- HfAu4 (space group I4/m): anisotropic Eliashberg theory in PBEsol superconducting temperature by anisotropic Eliashberg theory 0.0 K
- LiHCl2 (space group R-3m): BSE on r2SCAN linear dichroism of the Li K edge 5.42 Mb, depth of the Li K edge's first peak under the conduction band by the Bethe-Salpeter equation 1.6 eV